{"compound": "Ge₃Si₃N₈", "space_group": "R3̄m", "system": "V_Ge (q = 0) defect (6-fold site), calculated in a cell of 28 atoms", "method": "GGA-PBE", "net spin magnetisation per cell [Bohr magnetons]": 4, "maximum site-projected spin moment [Bohr magnetons]": 0.212}
{"compound": "Tl₃ClBr₂", "space_group": "P6̄m2", "system": "S_Br defect, 1-in-8 replacement", "method": "GGA-PBEsol", "remark": "doubtful: the moment doesn't fit the electron count, so bands are partly filled on this k-mesh", "net spin magnetisation per cell [Bohr magnetons]": 0.656, "maximum site-projected spin moment [Bohr magnetons]": 0.148}